compound; case; theory; remark; surface stress f along the 10.08 Å cell axis (f > 0 for tension) [N/m]; surface stress perpendicular to the 10.08 Å cell edge (tensile positive) [N/m]; absolute value of the shear surface stress τxy with x parallel to the 10.08 Å lattice vector [N/m]
antipolar o-HfO2 (100) film (Pbca, freestanding, 6 cation layers thick); clean (2×1) slab, indexed to a 10.0 Å × 5.2 Å × 5.0 Å cell; r2SCAN+rVV10; not checked against measurements; -1.46; -0.05; 3.25
isolated slab with 6 metal-atom layers built from bulk ferroelectric Pca21 Hf0.5Zr0.5O2 in the (100) orientation; polar c axis, alternating Hf and Zr planes, 2×1 supercell, clean surfaces; r2SCAN+rVV10; not checked against measurements; -0.86; -1.22; 2.98